Simulation summary

- CaCd11Zn11BeO24 (P1): B3LYP volume 14.2 Å³ per atom
- ZnBe2N2 (R-3m): DFT (r2SCAN) net magnetic moment 0.00 μB per atom
- Li2Mo3F20 (P-3): r2SCAN+U+rVV10 calculated band gap 3.57 eV
- MnIrSi2 (Fm-3m): DFT (r2SCAN) density 10.67 g/cm³, energy above competing phases 210 meV/atom, cohesive energy 5.30 eV/atom, states at Fermi level 0.13 per eV per atom
- CaAgMo2O8 (C2): r2SCAN+U volume 12.9 Å³ per atom
- TiO2 (P321): DFT-PBEsol net magnetic moment 0.00 μB per atom
- HgIn2Ge2Si3As4 (Cc): hybrid DFT (HSE06) calculated least direct gap 0.88 eV
- Na2HfTe3 (C2/m): hybrid DFT (HSE06) calculated band gap 1.55 eV
- L21 Pd2TiSn: DFT (r2SCAN) density 9.52 g/cm³, energy above competing phases 25 meV/atom, cohesive energy 4.62 eV/atom, states at Fermi level 0.57 per eV per atom
- 2H-TaTe2: r2SCAN+rVV10 mean surface energy of the equilibrium shape 0.35 J/m², share of the equilibrium shape on its main form of face 57 %, flatness of the equilibrium shape 2.9, elongation of the equilibrium shape 1, sphericity of the equilibrium shape 0.76, formation energy of a 5 nm particle -0.308 eV per atom
- PbCu16Cd8Si7Te8S24 (Cm): r2SCANh formation energy -0.53 eV per atom
- Ti5S8 (C2/m): DFT (r2SCAN) density 3.50 g/cm³, energy above competing phases 2 meV/atom, cohesive energy 5.21 eV/atom, states at Fermi level 0.47 per eV per atom
- Ga2Ge2O7 (P21/c), (001) surface: DFT (r2SCAN) surface energy 1.13 J/m²
- Ca4Ni13 (R-3m): DFT (r2SCAN) mean surface energy of the equilibrium shape 0.82 J/m², share of the equilibrium shape on its main form of face 63 %, flatness of the equilibrium shape 3.26, elongation of the equilibrium shape 1, formation energy of a 5 nm particle 0.090 eV per atom
- Cu2VBr5 (I4/m), (110) surface, slab: large: DFT (r2SCAN) adsorption energy of H by r2SCAN 1.07 eV, adsorption energy of CO by r2SCAN -0.57 eV, adsorption energy of H less that of CO by r2SCAN 1.64 eV
- SrYSc2Si2S2 (Pmmn): DFT (r2SCAN) net magnetic moment 0.00 μB per atom